Simulation summary

With r2SCAN0, we obtain for Li2O [Fm-3m, cubic] a magnetic moment of 0.00 μB/atom.